DFT (r2SCAN) predicts that a neutral tin vacancy (V_Sn) in L12 Pd3Sn (Sn-rich conditions) has a unrelaxed formation energy of 3.65 eV and a change of net moment of 0.0 μB.

DFT (r2SCAN) gives a neutral selenium vacancy (V_Se) in Cu2MgSiSe4 (Pmn21) (Wyckoff 2a, (x, y, z) = (0, 0.7, 0.34), Se-rich chemical potentials) a unrelaxed formation energy of 3.81 eV and a change of net moment of 0.0 μB.

r2SCAN+rVV10 gives a neutral mercury vacancy (V_Hg) in metacinnabar (HgS) (Hg-rich conditions) a unrelaxed formation energy of 2.85 eV.

DFT (r2SCAN) predicts that a neutral potassium vacancy (V_K) in KPr(SO4)2 (P-1) (K-rich conditions) has a unrelaxed formation energy of 6.60 eV and a change of net moment without 4f moments of 1 μB.